First-principles data

1. BaSb2Sn2 (space group #166): r2SCAN+rVV10 field gradient Vzz (Sb) -10.9 ×10²¹ V/m², field gradient's asymmetry (Sb) 0.00, quadrupole coupling size (Sb) 142 MHz, highest NQR line (Sb) 42.7 MHz
2. B2MgO5Sr (space group #14): DFT-r2SCAN elastic constant (C46) -16.8 GPa
3. AsCdSbSn (space group #160): r2SCAN+rVV10 mean Bader basin volume (Cd) 24.2 Å³, mean Bader basin volume (Sn) 28.6 Å³, mean Bader basin volume (Sb) 39.6 Å³, mean Bader basin volume (As) 32.1 Å³
4. AgF4Na (space group #140): DFT-HSE06 calculated least direct gap 3.54 eV, calculated band gap with spin-orbit coupling 3.44 eV